a-InGaZnO4 (cooling rate 270 K/ps), In atom (bonded to 6 O; 3.93 Å from the defect) at an O vacancy holding one H (charge +1; as H on metal; the missing O was bonded to 1 In and 2 Zn; nearest metals Zn at 1.8 Å, In at 2.2 Å, Zn at 2.3 Å, In at 2.8 Å and Ga at 3.1 Å) | DFT-r2SCAN (remark: not checked against measurements; a learned potential made the glass; includes a lasting rearrangement of the glass; without the cell's charged background, about 0.2 eV higher per unit of positive charge; with the core hole its sign may differ) | initial-state contribution to the In 1s binding energy shift from the average over In atoms in the defect-free film: -0.42 eV | In 1s binding energy shift without final-state effects, relative to the same atom in the absence of the defect: -0.44 eV